First-principles data

Crystal  Space group  experiment  Functional  Magnetic moment [μB per atom]
EuNb3W3Sn5  R-3m  -  PBE+U  0.58
CaCu5-type YCo5  -  saturation moment per atom = 1.37 μB (CaCu5 type, 1.4 K)  r²SCAN  1.29